Calculated properties

When trigonal C2Mo3Nb in #164 is calculated with PET-MAD-S 1.6 (machine-learned potential), the C44 is 81.16 GPa, the maximum zone-centre vibrational frequency of the computational cell is 665.2 cm⁻¹, the energy relative to the composition-weighted average of CMo2 and CNb2 in their P-3m1 forms is -16.71 meV/atom, the VRH Poisson's ratio is 0.317, the longitudinal acoustic velocity (polycrystalline average) is 6.658 km s⁻¹ and the polycrystalline transverse sound velocity is 3.444 km s⁻¹.

We ran PET-OMat-S (machine-learned potential) on tetragonal GaMg4Zn in #97 and found that its C44 is 21.16 GPa and its VRH Poisson's ratio is 0.360.

We ran MACE-MPA-0 (machine-learned potential) on rhombohedral CaCdNi2 in #166 and found that its C44 is 14.34 GPa, its VRH Poisson's ratio is 0.330, its longitudinal acoustic velocity (polycrystalline average) is 3.731 km s⁻¹, its polycrystalline transverse sound velocity is 1.878 km s⁻¹ and its Debye temperature from elastic constants is 230.3 K.

We ran PET-OMat-S (machine-learned potential) on rhombohedral CsI6In2Y in #146 and found that its C44 is 3.73 GPa, its maximum zone-centre vibrational frequency of the computational cell is 144.3 cm⁻¹ and its VRH Poisson's ratio is 0.395.